{"formula": "ZrGeF6", "sg": "P2/c, monoclinic", "xc": "r²SCAN+rVV10", "bulk over shear modulus": 2.24, "longitudinal sound speed [km/s]": 3.98, "transverse sound speed [km/s]": 2.11, "mean sound speed [km/s]": 2.36, "Debye temperature [K]": 298, "minimum lattice thermal conductivity [W/(m K)]": 0.82}
{"formula": "Sr2ScPd4Sn3", "sg": "P-4m2, tetragonal", "xc": "r2SCAN", "remark": "metallic, and in good metals electrons carry most of the heat", "bulk over shear modulus": 3.64, "longitudinal sound speed [km/s]": 3.92, "transverse sound speed [km/s]": 1.76, "mean sound speed [km/s]": 1.98, "Debye temperature [K]": 207, "minimum lattice thermal conductivity [W/(m K)]": 0.51}
{"formula": "Ca3Mn2Cu2As4", "sg": "P-3m1, trigonal", "xc": "r2SCAN", "bulk over shear modulus": 1.45, "longitudinal sound speed [km/s]": 5.10, "transverse sound speed [km/s]": 3.05, "mean sound speed [km/s]": 3.38, "Debye temperature [K]": 367, "minimum lattice thermal conductivity [W/(m K)]": 0.83}
{"formula": "Ta5Nb4Mo", "sg": "P4/mmm, tetragonal", "xc": "r2SCAN", "remark": "metallic, and in good metals electrons carry most of the heat", "bulk over shear modulus": 3.91, "longitudinal sound speed [km/s]": 4.53, "transverse sound speed [km/s]": 1.98, "mean sound speed [km/s]": 2.23, "Debye temperature [K]": 255, "minimum lattice thermal conductivity [W/(m K)]": 0.69}
{"formula": "ScAgAl", "sg": "P-6m2, hexagonal", "xc": "r2SCAN", "remark": "metallic, and in good metals electrons carry most of the heat", "bulk over shear modulus": 1.73, "longitudinal sound speed [km/s]": 5.49, "transverse sound speed [km/s]": 3.14, "mean sound speed [km/s]": 3.49, "Debye temperature [K]": 391, "minimum lattice thermal conductivity [W/(m K)]": 0.93}
{"formula": "Ti3Ta2Nb2", "sg": "C2/m, monoclinic", "xc": "r2SCAN", "remark": "metallic, and in good metals electrons carry most of the heat", "bulk over shear modulus": 3.57, "longitudinal sound speed [km/s]": 4.68, "transverse sound speed [km/s]": 2.11, "mean sound speed [km/s]": 2.38, "Debye temperature [K]": 273, "minimum lattice thermal conductivity [W/(m K)]": 0.73}
{"formula": "K2Ga2Sb2O7", "sg": "P-3m1, trigonal", "xc": "r2SCAN", "bulk over shear modulus": 2.22, "longitudinal sound speed [km/s]": 4.39, "transverse sound speed [km/s]": 2.33, "mean sound speed [km/s]": 2.61, "Debye temperature [K]": 295, "minimum lattice thermal conductivity [W/(m K)]": 0.73}
{"formula": "ordered Zr1.5Ti0.5Pd", "sg": "P4mm, tetragonal", "xc": "r2SCAN", "remark": "metallic, and in good metals electrons carry most of the heat", "bulk over shear modulus": 2.75, "longitudinal sound speed [km/s]": 5.05, "transverse sound speed [km/s]": 2.50, "mean sound speed [km/s]": 2.81, "Debye temperature [K]": 313, "minimum lattice thermal conductivity [W/(m K)]": 0.79}
{"formula": "Sr3Ag4Sb4", "sg": "Immm", "xc": "r²SCAN+rVV10", "remark": "metallic, and in good metals electrons carry most of the heat", "bulk over shear modulus": 1.81, "longitudinal sound speed [km/s]": 3.80, "transverse sound speed [km/s]": 2.14, "mean sound speed [km/s]": 2.38, "Debye temperature [K]": 240, "minimum lattice thermal conductivity [W/(m K)]": 0.51}
{"formula": "CaNiPtGe2", "sg": "I-4m2, tetragonal", "xc": "r2SCAN", "remark": "metallic, and in good metals electrons carry most of the heat", "bulk over shear modulus": 3.40, "longitudinal sound speed [km/s]": 4.13, "transverse sound speed [km/s]": 1.90, "mean sound speed [km/s]": 2.14, "Debye temperature [K]": 245, "minimum lattice thermal conductivity [W/(m K)]": 0.65}
{"formula": "BaCuSb", "sg": "I4_1md, tetragonal", "xc": "r²SCAN+rVV10", "bulk over shear modulus": 1.60, "longitudinal sound speed [km/s]": 3.86, "transverse sound speed [km/s]": 2.25, "mean sound speed [km/s]": 2.50, "Debye temperature [K]": 244, "minimum lattice thermal conductivity [W/(m K)]": 0.50}
{"formula": "MnNiPd2", "sg": "P4/mmm, tetragonal", "xc": "r2SCAN", "remark": "metallic, and in good metals electrons carry most of the heat", "bulk over shear modulus": 2.28, "longitudinal sound speed [km/s]": 5.17, "transverse sound speed [km/s]": 2.72, "mean sound speed [km/s]": 3.04, "Debye temperature [K]": 378, "minimum lattice thermal conductivity [W/(m K)]": 1.0}
{"formula": "C18H16BrN", "sg": "P-1, triclinic", "xc": "r²SCAN+rVV10", "bulk over shear modulus": 3.18, "longitudinal sound speed [km/s]": 3.15, "transverse sound speed [km/s]": 1.48, "mean sound speed [km/s]": 1.67, "Debye temperature [K]": 236, "minimum lattice thermal conductivity [W/(m K)]": 0.77}
{"formula": "Sc6P3Se2S", "sg": "C2/m, monoclinic", "xc": "r2SCAN", "remark": "metallic, and in good metals electrons carry most of the heat", "bulk over shear modulus": 1.44, "longitudinal sound speed [km/s]": 6.81, "transverse sound speed [km/s]": 4.09, "mean sound speed [km/s]": 4.52, "Debye temperature [K]": 503, "minimum lattice thermal conductivity [W/(m K)]": 1.2}
{"formula": "La5P4O", "sg": "I4", "xc": "r²SCAN+rVV10", "remark": "metallic, and in good metals electrons carry most of the heat", "bulk over shear modulus": 1.57, "longitudinal sound speed [km/s]": 4.89, "transverse sound speed [km/s]": 2.87, "mean sound speed [km/s]": 3.18, "Debye temperature [K]": 321, "minimum lattice thermal conductivity [W/(m K)]": 0.68}
{"formula": "CoRuF6", "sg": "R-3, rhombohedral", "xc": "r²SCAN+U", "bulk over shear modulus": 1.51, "longitudinal sound speed [km/s]": 3.84, "transverse sound speed [km/s]": 2.28, "mean sound speed [km/s]": 2.52, "Debye temperature [K]": 324, "minimum lattice thermal conductivity [W/(m K)]": 0.87}